Computed values

Formula & Case & Functional & Minimum intra-cluster Mo-Mo bond length [angstrom] & Minimum distance to surface Te atoms [angstrom] & Bader charge transfer from the cluster to the support (positive when the cluster loses electrons) [e] & μ$_{spin}$(cluster), Hirshfeld [μ_B] & Cluster–support adhesion energy, E$_{adh}$ (gas-phase cluster fixed in the adsorbed geometry as reference, positive for binding) [eV] \\
\hline
a 5-atom Mo cluster on monolayer MoTe2 & lowest heaped or upright form & r²SCAN+rVV10 & 2.28 & 2.69 & 0.82 & 1.9 & 4.51 \\